D022 TaPd3 in I4/mmm, tetragonal, Mo_Pd center (site 1 of 2), 1 in 27 by DFT (LDA) (remark: doubtful: it includes the strain energy of another functional's geometry) → substitution energy 1.63 eV
ordered Sn0.25Ge0.75S0.5Te0.5 in Pm, monoclinic, Sb_Ge center (next to 1 S), 1 in 12 by DFT (LDA) (remark: doubtful: it includes the strain energy of another functional's geometry) → substitution energy 0.53 eV
Cd1 Cu2 Ge1 Se2 Te2 in C2, monoclinic, Ga_Ge center, 1 in 4 by DFT-PBEsol → substitution energy -0.66 eV
rhombohedral KNbO3, Ra_K center, 1 in 7 by DFT-r2SCAN → substitution energy -1.38 eV
In3 Mn1 Pt12 in P4/mmm, tetragonal, Mg_In center (site 1 of 2), 1 in 6 by DFT-r2SCAN → substitution energy -0.76 eV
EuTaO4 in C2/c, Cl substituting for O (3-fold site), 1 in 16 by SevenNet-l3i5 (machine-learned potential) → substitution energy 0.80 eV
Ga5N4As in R3m, C substituting for N (site 2 of 4), 1 in 16 by N12 (remark: doubtful: it includes the strain energy of another functional's geometry) → substitution energy 1.03 eV
Ba1 Cu1 Sc1 Se3 in P2_1/m, monoclinic, Sb_Se center (next to 1 Cu and 2 Sc), 1 in 12 by DFT-HSE06 (remark: doubtful: a missing or small moment may come from starting with too little spin, or none) → substitution energy 3.28 eV